{"formula": "MgAgAu2Zn", "sg": "P21/m", "xc": "r²SCAN", "DOS at EF with SOC [per eV per atom]": 0.24}